First-principles data

Within DFT-HSE06, BaClBr [R-3m] is found to have a volume of 35.8 Å³/atom.
Na3H2F [Immm] (at a pressure of 1.5 GPa) was studied in DFT-r2SCAN, where its volume equals 12.6 Å³/atom.